Compound & Symmetry & Case & Method & Volume [Å³/atom] \\
\hline
Ba$_{2}$GaGe & Amm2, orthorhombic & - & r²SCAN+rVV10 & 33.6 \\
CeNiRh$_{2}$B & P4mm, tetragonal & - & r2SCAN meta-GGA & 14.2 \\
Ti(CO$_{3}$)$_{2}$ (titanium(IV) carbonate) & P2$_{1}$/c, monoclinic & no spin & r2SCAN meta-GGA & 11.6 \\
PbMg$_{7}$(CO$_{3}$)$_{8}$ & R$\bar{3}$, rhombohedral & no spin & r²SCAN+U & 9.9 \\
Hf$_{2}$V$_{2}$C$_{3}$ & C2/m, monoclinic & - & r2SCAN meta-GGA & 12.1 \\
elpasolite Cs$_{2}$NaInBr$_{6}$ & - & - & r²SCAN+rVV10 & 33.7 \\
ScMgGa$_{2}$ & Amm2, orthorhombic & - & r2SCAN meta-GGA & 19.7 \\
La$_{16}$Pd$_{15}$GeSb$_{32}$ & I$\bar{4}$2m, tetragonal & - & r²SCAN+rVV10 & 25.6 \\